First-principles data

Formula	Symmetry	expt.	Theory	Density [g/cm³]	Energy above competing phases [meV/atom]	Cohesive energy [eV/atom]
α-Al2O3	R-3c	density = 4 g/cm³ (hexagonal), cohesive energy = 3052 kJ/mol (α, 0 K, from formation enthalpies)	PBE	3.87	-275	6.23